DFT results

Q: What does r2SCAN meta-GGA give for CsHg2F5 (Immm)?
A: The distance to the next valence band is 0.29 eV.

Task: estimate the r2SCAN meta-GGA result for Ca2Pd2Sn (C2/c, monoclinic).
Answer: permittivity at 633 nm (ε1) -6.0 and permittivity at 633 nm (ε2) 16

Task: estimate the HSE06 hybrid DFT result for α-Li2MnSnS4.
Answer: theoretical least direct gap 3.16 eV and theoretical band gap with spin-orbit coupling 3.16 eV

Q: What does r2SCAN meta-GGA give for Ag6AlSn (P4/mmm)?
A: The bulk modulus is 97 GPa.

Q: What does r2SCAN+rVV10 give for RbKCuAs (P21/m, monoclinic)?
A: The energy above hull is 0.0 meV/atom, the cohesive energy is 2.67 eV/atom and the density is 3.83 g/cm³.

Q: What does r2SCAN meta-GGA give for YAgGa5 (P4/mmm, tetragonal)?
A: The permittivity at 633 nm (ε1) is -12 and the permittivity at 633 nm (ε2) is 29.

Q: What does r2SCAN+rVV10 give for Ba2OIF (Cmme)?
A: The electron density of states mass is 0.70 m_e, the effective density of conduction states at 300 K is 1.5e+19 per cm³, the distance to the next conduction band is 0.23 eV, the hole mass is 3.7 m_e, the hole density of states mass is 5.3 m_e and the effective density of valence states at 300 K is 3.1e+20 per cm³.

Q: What does r2SCAN+U give for Cu3Ir4O12 (Im-3, cubic)?
A: The absorption of a small sphere in water (400 to 700 nm) is 12 μm²/μm³ and the absorption of a small sphere in water (700 to 1350 nm) is 19 μm²/μm³.

Q: What does r2SCAN meta-GGA give for Zr2PdC (Cmcm)?
A: The field gradient Vzz (Pd) is 11.2 ×10²¹ V/m², the field gradient's asymmetry (Pd) is 0.62, the quadrupole coupling size (Pd) is 179 MHz, the highest NQR line (Pd) is 50.4 MHz, the field gradient Vzz (C) is 0.45 ×10²¹ V/m² and the field gradient's asymmetry (C) is 0.30.

Q: What does r2SCAN meta-GGA give for Ca6CoN5 (P63/mcm)?
A: The net moment is 0.00 μB per atom.

Q: What does r2SCAN meta-GGA give for ZrFe10Si2 (Immm, orthorhombic)?
A: The site moments (Zr) is -0.57 μB and the site moments (Si) is -0.10 μB.

Task: estimate the r2SCAN+U result for Mg2TaVO6 (P21/m, monoclinic).
Answer: nearest neighbours (Ta–O) 1.95 Å, nearest neighbours (V–O) 2.00 Å and nearest neighbours (Mg–O) 2.01 Å